C2SiZr (P63mc, hexagonal), (10-10)-oriented surface, 14.2 Å thick by r²SCAN -> avg. NN distance rNN 1.942 Å, height difference between the highest and lowest nuclei in the film 13.98 Å, min. internuclear distance 1.785 Å
As2AuCo (P-3m1, trigonal), (11-20)-oriented surface, 7.7 Å thick by GGA-PBE -> avg. NN distance rNN 2.402 Å, height difference between the highest and lowest nuclei in the film 5.902 Å, min. internuclear distance 2.293 Å
GeO4Ti (Cmmm, orthorhombic), (010)-oriented surface, 6.4 Å thick by r²SCAN -> avg. NN distance rNN 1.844 Å, height difference between the highest and lowest nuclei in the film 5.939 Å, min. internuclear distance 1.787 Å
CaN2 (I4/mmm, tetragonal), (100)-oriented surface, 9.0 Å thick by GGA-PBE -> avg. NN distance rNN 1.625 Å, height difference between the highest and lowest nuclei in the film 7.411 Å, min. internuclear distance 1.203 Å
TaSiC2 (P63mc), (11-20) surface, 6.4 Å film by GGA-PBEsol -> avg. NN distance rNN 1.886 Å, height difference between the highest and lowest nuclei in the film 4.934 Å, min. internuclear distance 1.802 Å
O2Si, film with its surfaces parallel to the (10-10) planes, thickness ≈ 7 Å, Se substituted for the outermost O by GGA-PBEsol -> avg. NN distance rNN 1.741 Å, thickness between the outermost atoms 7.354 Å, first-neighbor distance from a substitutional site to the film's host atoms 2.504 Å
AlCu2InO4 (P-3m1, trigonal), (10-10)-oriented surface, 13.5 Å thick by GGA-PBE -> avg. NN distance rNN 1.904 Å, height difference between the highest and lowest nuclei in the film 13.35 Å, min. internuclear distance 1.832 Å
B11 AgTi, (100)-oriented surface, 4.3 Å thick by GGA-PBEsol -> avg. NN distance rNN 2.681 Å, height difference between the highest and lowest nuclei in the film 2.975 Å, min. internuclear distance 2.463 Å